Calculated properties

DFT-PBEsol run on Y3PdCu2 in P4/mmm finished: K_0 = 84 GPa
DFT-PBEsol run on GaNiMg4 in I422 finished: K_0 = 61 GPa
PET-OMAD-S+D3(BJ) (machine-learned potential) run on AlGaHgSe4 in I-4 finished: K_0 = 41 GPa
DFT-PBEsol run on NiMgP in P63/mmc finished: K_0 = 105 GPa
PET-OMat-S (machine-learned potential) run on Mo2Ru3RhSi2 in I4mm finished: K_0 = 255 GPa
DFT-PBEsol run on Ti3Co in Immm finished: K_0 = 144 GPa
PET-MAD-S 1.6+D3(BJ) (machine-learned potential) run on RbAu3Te2 in P-3m1 finished: K_0 = 17 GPa
DFT-PBEsol run on AuNiTaTi in P4mm finished: K_0 = 194 GPa
PET-OMat-S (machine-learned potential) run on Ru3WNbTa in Pm finished: K_0 = 251 GPa
rVV10 run on Sn2VI6 in C2/m finished: K_0 = 18 GPa
DFT-r2SCAN run on SrPb2S3 in P-3m1 finished: K_0 = 56 GPa
DFT-PBEsol run on ordered MgSi0.5Sn0.5 in I4/mmm finished: K_0 = 57 GPa
DFT-r2SCAN run on YCaAgF6 in P3 finished: K_0 = 96 GPa
PET-OMAD-S (machine-learned potential) run on chalcopyrite cadmium silicon phosphide finished: K_0 = 81 GPa [experimental value: bulk modulus = 97 GPa (chalcopyrite)]
DFT-PBEsol run on CoTi2P in Amm2 finished: K_0 = 181 GPa
SevenNet-l3i5 (machine-learned potential) run on LiSi2P3 in Imm2 finished: K_0 = 72 GPa
PET-MAD-S 1.6 (machine-learned potential) run on YLaSeTe in R3m finished: K_0 = 63 GPa
DFT-PBEsol run on ordered HfS0.5Se0.5Te in Imm2 finished: K_0 = 40 GPa
GAM run on SrY2O4 (strontium yttrium oxide) in Fd-3m finished: K_0 = 104 GPa
DFT-PBEsol run on MoW2Nb in F-43m finished: K_0 = 277 GPa
MACE-MPA-0 (machine-learned potential) run on CaGe4O9 in C2 finished: K_0 = 112 GPa
HISS run on InCuAgSc in F-43m finished: K_0 = 98 GPa
PET-OMat-S (machine-learned potential) run on Sr2NBr (strontium nitride bromide) in R3m finished: K_0 = 42 GPa
DFT-PBEsol run on ordered Cd0.5Hg0.5Se0.25Te0.75 in R3m finished: K_0 = 43 GPa